Simulation summary

- adsorbate-free Ir (111) facet, Cl atom (in Cl3Si; bonded to Si; one of 2 alike) of reacted Si2Cl6 (split into Cl2Si (on Ir), Cl3Si (on Ir) and Cl (on Ir)), coverage 0.98 per nm²: PBEsol ΔSCF on r2SCAN+rVV10 geometries (remark: not checked against measurements; other products may be lower) core-level Cl 2p3/2 binding-energy shift (relative to Cl bonded to Si in gaseous Si2Cl6, after adding the adsorbate-free surface's work function) -1.89 eV